scheelite-type lanthanum arsenate, O vacancy defect by r2SCAN, against HSE06's band edges => oxygen vacancy donor level below the conduction band minimum 3.78 eV, deepest defect energy level (above the VBM or below the CBM, whichever is closer) 2.49 eV
scheelite-type scandium vanadate, O vacancy defect by r2SCAN, against HSE06's band edges => oxygen vacancy donor level below the conduction band minimum 0.31 eV, deepest defect energy level (above the VBM or below the CBM, whichever is closer) 1.08 eV
O11 Ta2 W2 in R-3m, O vacancy defect by r2SCAN+rVV10, against HSE06's band edges => oxygen vacancy donor level below the conduction band minimum 1.20 eV
Ca6 Hf1 O8 in Fm-3m, O vacancy defect by r2SCAN, against HSE06's band edges => oxygen vacancy donor level below the conduction band minimum 1.62 eV, deepest defect energy level (above the VBM or below the CBM, whichever is closer) 2.69 eV
LaLuO3 in Pnma, O vacancy by r2SCAN, against HSE06's band edges => oxygen vacancy donor level below the conduction band minimum 2.24 eV, deepest defect energy level (above the VBM or below the CBM, whichever is closer) 3.09 eV, energy of the defect's acceptor level (E_VBM = 0) 5.35 eV
Ca2Ge7O16 in P-4b2, O vacancy by r2SCAN, against HSE06's band edges => oxygen vacancy donor level below the conduction band minimum 2.27 eV, deepest defect energy level (above the VBM or below the CBM, whichever is closer) 2.27 eV
Ca2 Mg1 O3 in P-3m1, O vacancy defect by r2SCAN, against HSE06's band edges => oxygen vacancy donor level below the conduction band minimum 1.76 eV, deepest defect energy level (above the VBM or below the CBM, whichever is closer) 2.54 eV
Bi1 O3 Y1 in R3c, O vacancy defect by r2SCAN, against HSE06's band edges => oxygen vacancy donor level below the conduction band minimum 1.77 eV, deepest defect energy level (above the VBM or below the CBM, whichever is closer) 1.77 eV, energy of the defect's acceptor level (E_VBM = 0) 3.04 eV
gallium monoxide in Imm2, O vacancy defect by r2SCAN, against HSE06's band edges => oxygen vacancy donor level below the conduction band minimum 2.33 eV, deepest defect energy level (above the VBM or below the CBM, whichever is closer) 0.48 eV